Computed values

r2SCAN run on spinel ZnGa2O4 (space group Fd-3m) finished: rms displacement along one axis (O, 0 K) = 5.0 pm, rms displacement along one axis (O, 300 K) = 6.6 pm, rms displacement along one axis (Zn, 0 K) = 3.9 pm, rms displacement along one axis (Zn, 300 K) = 6.8 pm, rms displacement along one axis (Ga, 0 K) = 3.5 pm, rms displacement along one axis (Ga, 300 K) = 6.0 pm
r2SCAN run on YbAl2S4 (space group Cccm), at 300 kelvin finished: frequency below which heat is carried (50%) = 110 cm-1, frequency below which heat is carried (90%) = 279 cm-1
r2SCAN+U run on ZnCoCr4O8 (space group F-43m) finished: volume = 10.3 Å³ per atom
r2SCAN+SOC run on BaHf(AsO4)2 (space group C2/m), p-type carriers finished: Seebeck coefficient at 600 K (doping 1e+18 per cm³) = 794 μV/K, Seebeck coefficient at 600 K (doping 1e+19 per cm³) = 596 μV/K, Seebeck coefficient at 600 K (doping 1e+20 per cm³) = 398 μV/K, Seebeck coefficient at 600 K (doping 1e+21 per cm³) = 202 μV/K